Calculated properties

We ran DFT (r2SCAN) on O interstitial in an W(110)/amorphous HfO2/W(110) stack (interface 1, 1.2 Å from the electrode's surface plane, 8.8×10¹³ /cm²) (remark: one site in one model; includes a wider rearrangement of the stack; only its sign was checked against measurements) and found that its Δφbn (positive if EWF rises) is 0.03 eV.

We ran DFT (PBEsol) on F on O's site in a stack of amorphous HfO2 between TiN(001) electrodes (2.0 Å from the electrode's outer plane at interface 1, at a site bonded to 2 Hf + 1 Ti, 8.6×10¹³ per cm²) (remark: one site in one model; only its sign was checked against measurements) and found that its Δφbn (positive if EWF rises) is -0.13 eV.

We ran hybrid DFT (HSE06) on Al on Hf's site in a stack of monoclinic HfO2(010) between Pt(111) electrodes (3.1 angstrom from the electrode's outer atomic plane at interface no. 1, inside monoclinic HfO2, bonding partners 7 O, 9.4×10¹³ per square centimetre) (remark: one site in one model; the defect moves or rebonds away from this site; run without spin; only its sign was checked against measurements) and found that its Δφbn (positive if EWF rises) is 0.13 eV.

When Al substituting for Hf in a stack of monoclinic HfO2(010) sandwiched between Mo(110) electrodes with 5.6 extra O atoms/nm² (3.3 angstrom from the electrode's outer atomic plane at interface no. 1, inside monoclinic HfO2, bonding partners 7 O, 9.4×10¹³ per square centimetre) is calculated with DFT (r2SCAN) (remark: one site in one model; includes another atom's leaving its site; only its sign was checked against measurements), the Δφbn (positive if EWF rises) is 0.05 eV.

When Mg on Al's site in a stack of amorphous Al2O3 between Mo(110) electrodes (2.9 Å off the electrode's outermost plane at interface 1, site: 4 O, 8.9×10¹³ per cm²) is calculated with LAK (remark: one site in one model; includes another atom's leaving its site; includes a wider rearrangement of the stack; another form of the defect shifts it differently; only its sign was checked against measurements), the Δφbn (positive if EWF rises) is -0.20 eV.

When interstitial F in a stack of orthorhombic Hf0.5Zr0.5O2 between TiN(111) electrodes (interface 1, 1.1 Å from the electrode's surface plane, 6.3×10¹³ /cm²) is calculated with DFT (PBEsol) (remark: one site in one model; the oxide holds a little charge at the Fermi level; only its sign was checked against measurements), the Δφbn (positive if EWF rises) is 0.00 eV.

When C on O's site in a stack of monoclinic ZrO2(010) between TiN(001) electrodes (3.1 Å from the electrode's outer plane at interface 1, in the monoclinic ZrO2, at a site bonded to 1 Ti + 2 Zr, 9.2×10¹³ per cm²) is calculated with DFT (r2SCAN) (remark: one site in one model; the defect moves or rebonds away from this site; includes a wider rearrangement of the stack; another form of the defect shifts it differently; only its sign was checked against measurements), the Δφbn (positive if EWF rises) is 0.38 eV.

We ran LAK on an N vacancy in a stack of amorphous HfO2 between TaN(001) electrodes with 4.8 more O per nm² (4.4 Å inside the electrode from interface 1, at a site bonded to 6 Ta, 8.0×10¹³ per cm²) (remark: one site in one model; only its sign was checked against measurements) and found that its Δφbn (positive if EWF rises) is -0.02 eV.